DFT results

r2SCAN+rVV10 gives a single P adatom on bare InAs(110) (remark: not checked against measurements; the adatom is metastable, as it's lower once it enters or rearranges the surface) an adsorption energy from the free atom (negative if bound) of -2.208 eV. r2SCAN+rVV10 gives an isolated V adatom on Cu(111) (remark: this method missed its lab check on metal adatoms) an adsorption energy from the free atom (negative if bound) of -2.980 eV.